Li2ScO6Cl (R-3) by SCAN+rVV10 -> hole mass (harmonic mean over directions) 2.245 m_e
Bi2S2BrI (Pmm2) by DFT-LDA (remark: doubtful: it relaxed to a cell whose proportions differ from the given one's by over 8%) -> hole mass (harmonic mean over directions) 0.376 m_e
AlAsO4 (F-43m) by DFT (PBEsol) (remark: doubtful) -> hole mass (harmonic mean over directions) 1.767 m_e
Cs2PbS3SeTh (Pm) by r2SCAN+SOC (remark: doubtful) -> hole mass (harmonic mean over directions) 0.563 m_e
BrHIY (R3m) by r2SCAN+D3(BJ) -> hole mass (harmonic mean over directions) 0.970 m_e
Al2Cd3Te6 (R3) by r2SCAN meta-GGA -> hole mass (harmonic mean over directions) 0.543 m_e
Ag2BiGaS4 (I-4) by DFT (PBEsol) -> hole mass (harmonic mean over directions) 0.706 m_e
ClLuTe (P4/nmm) by WC -> hole mass (harmonic mean over directions) 0.303 m_e
KLi2PS4 (I-42m) by r2SCAN meta-GGA -> hole mass (harmonic mean over directions) 1.221 m_e
Ba3N2S2Sr2 (Cm) by DFT (PBEsol) (remark: doubtful) -> hole mass (harmonic mean over directions) 2.400 m_e
Hf2S2Se4Zr (P3m1) by rVV10 -> hole mass (harmonic mean over directions) 0.271 m_e
CsRbLi3Br5 (Cm) by DFT (PBEsol) -> hole mass (harmonic mean over directions) 1.175 m_e, shear modulus (Hill average) 8.20 GPa, Young's modulus (Hill average) 21.02 GPa, Poisson's ratio (Hill average) 0.281, longitudinal speed of sound in a polycrystal 2.720 km/s